At the RPBE on rescaled r2SCAN geometries level, cleavage along a (111) plane doped with Pb at Rh sites in metallic rhodium (space group Fm-3m) (Γ_Pb = 4.0 nm⁻² (1 per 4 primitive 2D cells), cell charge q = 0, cleaved between atomic planes spaced by 2.19 Å) (remark: the same calculation in r2SCAN missed its lab check; may be of another magnetic state) shows a segregation energy per Pb atom from the bulk to the relaxed fracture surface (negative for an embrittler) of -2.13 eV and a relative shift of the relaxed separation work from the pure-crystal value of -36.3 %.